Computed values

Q: What does PBE give for La<sub>2</sub>NiS<sub>6</sub>Ti [Fm-3m]?
A: The DOS within ~0.2 eV of E<sub>F</sub> is 0.328 states/eV per atom.

Task: estimate the PBE+D4 result for F<sub>4</sub>MgZn [Cmmm] ((001) biaxial strain, ε = -2.25%).
Answer: E<sub>strained</sub> − E<sub>unstrained</sub> 4.918 meV per atom and ⟨σ<sub>∥</sub>⟩ (tension positive) -3.657 GPa

Task: estimate the RPBE result for a freestanding sheet of BiLaOS<sub>2</sub>.
Answer: EA 4.29 eV

Q: What does rev-vdW-DF2 give for PdTeSe [P3m1]?
A: The average volume per atom is 22.2 Å3/atom.